Simulation summary

formula	symmetry	case	functional	remark	result
tetragonal BaGa3Al4 intermetallic	P4/mmm	Si replacing Ga (8-fold site), 1 out of 24	DFT (PBEsol)	-	density of states N(E) averaged over approximately E_F ± 0.4 eV 0.242 states/eV per atom
HfPt2	I4/mmm	-	optB88-vdW	-	density of states N(E) averaged over approximately E_F ± 0.2 eV 0.545 states/eV per atom; average Fermi velocity 4.273 10⁵ m/s
Ga7PAs6	Cm	neutral Ga vacancy (site 4 of 7), 42-atom cell, from the pure elements	DFT-LDA	doubtful: it includes the strain energy of another functional's geometry	defect formation enthalpy ΔH_f 3.31 eV
MoIr2	I41/amd	-	DFT (PBEsol)	-	computed band gap 0.00 eV
orthorhombic AuIn intermetallic	Cmcm	(001) facet, d_slab = 8.5 Å	DFT (r2SCAN)	-	work function φ 4.40 eV
Ga2Al6N6AsP	Cm	-	DFT (PBEsol)	-	formation energy -0.83 eV/atom
1T-VBr2	-	-	rVV10	not the ground state	net magnetic moment μ 1.00 μB/atom
monoclinic PtPdTe2Se2	P21/c	-	hybrid DFT (HSE06)	doubtful: it includes the strain energy of another functional's geometry	formation energy -0.26 eV/atom
V2Ru intermetallic	-	(0001) slab, film thickness ~13 Å, {111}-oriented with respect to the parent cubic axes, Ta in place of the outermost V	vdW-DF3-opt2	-	work function φ 3.79 eV
K2FeRuO6	R3m	-	rSCAN	-	density of states N(E) averaged over approximately E_F ± 0.4 eV 0.222 states/eV per atom; spin polarization near the Fermi level 7.06 %; maximum atom-resolved spin moment 1.699 μ_B
tetragonal ordered FeGa0.2Al0.8	P4/mmm	(110) facet, d_slab = 4.0 Å	DFT (PBEsol)	-	mean NN distance 2.527 Å; slab thickness between the outermost nuclei 2.831 Å; smallest interatomic separation 2.504 Å
Ca5In	P4/mmm	Mg substituting for In, 1 in 4	DFT (r2SCAN)	-	mean dopant–neighbour distance over the 8 closest atoms 3.370 Å; atomic volume change ΔΩ/Ω_0 0.314 %
tetragonal yttrium scandium indium nitride (YSc6InN8)	P4/mmm	neutral antisite In on the Sc sublattice (site 2 of 3), 32-atom supercell, referenced to the pure elements	hybrid DFT (HSE06)	doubtful: it includes the strain energy of another functional's geometry	defect formation enthalpy ΔH_f 4.83 eV
rhombohedral Mg2Pt3Ga2 intermetallic	R-3m	neutral interstitial Ga, 28-atom supercell	DFT (r2SCAN)	-	density of states N(E) averaged over approximately E_F ± 0.4 eV 0.200 states/eV per atom
2H-WSe2	-	-	rev-vdW-DF2	doubtful	electron effective mass 0.48 m₀
hexagonal tantalum vanadium nitride (Ta2VN3)	P-6m2	neutral vanadium monovacancy, 24-atom supercell	hybrid DFT (HSE06)	-	total spin magnetic moment of the cell 1.782 μ_B; maximum atom-resolved spin moment 0.832 μ_B
tetragonal TiMnRh2 intermetallic	P4/mmm	-	SevenNet-l3i5 (machine-learned potential)	-	volume 14.7 Å³/atom
NiIn2Te4	I-4	Fe substituting for Ni, 1 in 5	HISS	-	density of states N(E) averaged over approximately E_F ± 0.4 eV 0.001 states/eV per atom; total spin magnetic moment of the cell 12 μ_B; maximum atom-resolved spin moment 3.693 μ_B
orthorhombic Hf2CuNi5 intermetallic	Pmm2	-	PET-OMat-S (machine-learned potential)	-	excess enthalpy over a mechanical mixture of Pmmn HfNi3 and Pmmn HfCu3 -5.585 meV/atom
cubic Ir3Rh intermetallic	Pm-3m	(111) facet, d_slab = 17.6 Å	DFT-LDA	-	computed band gap 0.00 eV
tetragonal LaInOSe2	P4/nmm	(100) facet, d_slab = 4.1 Å	DFT (r2SCAN)	-	ionization potential (IP) 5.49 eV
monoclinic CdIn4Sn4 intermetallic	Cm	-	DFT (PBEsol)	-	density of states N(E) averaged over approximately E_F ± 0.4 eV 0.479 states/eV per atom
CsBH4	F-43m	(001) surface, 14.4 Å film	HISS	-	ionization potential (IP) 7.83 eV
IrPdNi2Si2	P4mm	-	DFT (PBEsol)	-	volume 12.2 Å³/atom
infinite-layer SrCuO2	-	-	MGGAC	-	density of states N(E) averaged over approximately E_F ± 0.4 eV 0.179 states/eV per atom
TaNb11	-	(001) film, about 15 Å thick, with Ti for the outermost Nb	HSEsol	-	work function φ 3.36 eV
orthorhombic Hf4BN2	Cmcm	P replacing N, 1 out of 12	DFT (PBEsol)	-	substitution energy E_sub 2.69 eV
rhombohedral SbAlO3	R3m	-	hybrid DFT (HSE06)	-	computed band gap 4.29 eV
tetragonal chromium nitride (CrN)	I4/m	(110) facet, d_slab = 15.9 Å	DFT-LDA	-	work function φ 5.08 eV
rhombohedral molybdenum sulfide (Mo3S4)	R-3	Cl replacing S (3-fold site), 1 out of 16	DFT (r2SCAN)	-	lattice constant a 9.299 Å; unit cell dimension c 10.85 Å; mean dopant–neighbour distance over the 3 closest atoms 2.518 Å; atomic volume change ΔΩ/Ω_0 0.084 %
tetragonal Y3Cu2Au intermetallic	P4/mmm	-	WC	-	density of states N(E) averaged over approximately E_F ± 0.4 eV 0.695 states/eV per atom
monoclinic InGaS2Se	Cm	-	hybrid DFT (HSE06)	-	lattice constant a 13.18 Å; b-axis lattice constant 3.834 Å; unit cell dimension c 5.599 Å; theoretical density 4.250 g/cc; mean NN distance 2.366 Å; conventional-cell β 115.2 deg